{"compound": "(001)-oriented polar orthorhombic Hf0.5Zr0.5O2 (space group Pca2_1) between short-circuited titanium-terminated TiN(111) electrodes", "system": "8 cation planes thick, ordered alloy, rock-salt TiN strained to fit the film, abrupt single-domain model, polarization counted from cubic fluorite, with 1/2 O removed for each outermost cation at its top interface, polarized toward the top interface", "method": "LDA on r2SCAN+rVV10 geometries", "remark": "not checked against measurements; the film became distorted at an interface; the reference film became distorted at an interface; includes any change in the interface's reconstruction", "energy change from the stoichiometric interface (relative to O2 at 0 K, uncorrected) [eV per O removed]": 5.80}
{"compound": "a shorted capacitor of polar (Pca21) Hf0.5Zr0.5O2 (111) between Ru(0001) electrodes", "system": "6 cation planes thick, ordered alloy, hcp Ru strained to fit the film, abrupt single-domain model, polarization counted from cubic fluorite, with 1 O removed for each outermost cation at its top interface, polarized toward the top interface", "method": "RPBE on r2SCAN+rVV10 geometries", "remark": "not checked against measurements; includes any change in the interface's reconstruction", "energy change from the stoichiometric interface (relative to O2 at 0 K, uncorrected) [eV per O removed]": 3.52}
{"compound": "shorted metal-ferroelectric-metal structure of Pca2_1 Hf0.5Zr0.5O2(001) with W(110) as top and bottom electrodes", "system": "8 cation planes thick, ordered alloy, bcc W strained to fit the film, abrupt single-domain model, polarization counted from cubic fluorite, with 1/2 O removed for each outermost cation at its top interface, polarized toward the top interface", "method": "PBEsol on r2SCAN+rVV10 geometries", "remark": "not checked against measurements; includes any change in the interface's reconstruction", "energy change from the stoichiometric interface (relative to O2 at 0 K, uncorrected) [eV per O removed]": 4.52}
{"compound": "short-circuited CoSi2(001)/Hf0.5Zr0.5O2(001)/CoSi2(001) capacitor with a ferroelectric Pca2_1 film and Si-terminated electrodes", "system": "8 cation planes thick, ordered alloy, fluorite-type CoSi2 strained to fit the film, abrupt single-domain model, polarization counted from cubic fluorite, with 1 O removed for each outermost cation at its top interface, polarized toward the top interface", "method": "r2SCAN+rVV10", "remark": "not checked against measurements; the electrode is strained by up to 5.1%; includes any change in the interface's reconstruction", "energy change from the stoichiometric interface (relative to O2 at 0 K, uncorrected) [eV per O removed]": 4.78}
{"compound": "a shorted capacitor of polar (Pca21) Hf0.5Zr0.5O2 (001) between Mo(110) electrodes", "system": "8 cation planes thick, ordered alloy, bcc Mo strained to fit the film, abrupt single-domain model, polarization counted from cubic fluorite, with 1/6 O removed for each outermost cation at its top interface, polarized toward the top interface", "method": "r2SCAN+rVV10", "remark": "not checked against measurements; includes any change in the interface's reconstruction", "energy change from the stoichiometric interface (relative to O2 at 0 K, uncorrected) [eV per O removed]": 4.29}